First-principles data

Q: What does harmonic transition-state theory on r2SCAN+rVV10//rev-vdW-DF2 give for the reaction H2* + O* → OH* + H* on Mo(321) (remark: the same calculation in rev-vdW-DF2 missed its lab check on barriers)?
A: The common logarithm of the rate constant of the forward reaction in s⁻¹ per site, at 200 °C and unit coverages is 3.0, the common logarithm of the rate constant of the forward reaction in s⁻¹ per site, at 300 °C and unit coverages is 4.7, the common logarithm of the rate constant of the forward reaction in s⁻¹ per site, at 400 °C and unit coverages is 5.9 and the log10 of the reverse reaction rate per site in s⁻¹ at unit coverages and 300 °C is 2.3.

Q: What does harmonic transition-state theory on optB88-vdW//rev-vdW-DF2 give for the reaction CNH2* → CNH* + H* on Ru(0001) (remark: the same calculation in rev-vdW-DF2 missed its lab check on barriers)?
A: The log10 of the rate constant of the forward reaction in s⁻¹ at 200 °C is 2.4, the log10 of the rate constant of the forward reaction in s⁻¹ at 300 °C is 4.3, the log10 of the rate constant of the forward reaction in s⁻¹ at 400 °C is 5.7 and the log10 of the reverse reaction rate per site in s⁻¹ at unit coverages and 300 °C is 4.2.

Q: What does harmonic transition-state theory on optB88-vdW//rev-vdW-DF2 give for the conversion of adsorbed N2H4 and adsorbed fluorine into adsorbed NH2NH and adsorbed HF on Rh(111) (remark: the same calculation in rev-vdW-DF2 missed its lab check on barriers; a lower minimum lies just before the saddle)?
A: The common logarithm of the rate constant of the forward reaction in s⁻¹ per site, at 200 °C and unit coverages is 12.9, the common logarithm of the rate constant of the forward reaction in s⁻¹ per site, at 300 °C and unit coverages is 12.9 and the common logarithm of the rate constant of the forward reaction in s⁻¹ per site, at 400 °C and unit coverages is 12.9.